Simulation summary

## gaseous SiCl(NHMe), name: chloro(methylamido)silicon
binary-encounter-Bethe (BEB) theory on G0W0 levels//ωB97X-D3(BJ) results
remark: this method missed its lab check
peak value of the total electron ionisation cross-section Q_ion: 12.5 Å²

## hydroxylated monoclinic HfO2(-111), with 2.3 terminal OH, 2.3 bridging OH and 2.3 H2O per nm², reaction O-H* + WF6 → O-WF5* + HF (first ligand exchange), 1.31 nm² cell
transition-state theory on r²SCAN+rVV10 results
remark: this method missed its lab check on barriers; a higher saddle may lie on the way; the products lie above the transition state
base-10 log of the elementary-step rate constant, in s⁻¹, from the adsorbed initial state at 100 °C: -1.7
base-10 log of the elementary-step rate constant, in s⁻¹, from the adsorbed initial state at 200 °C: 1.5
base-10 log of the elementary-step rate constant, in s⁻¹, from the adsorbed initial state at 300 °C: 3.5
base-10 log of the elementary-step rate constant, in s⁻¹, from the adsorbed initial state at 400 °C: 5.0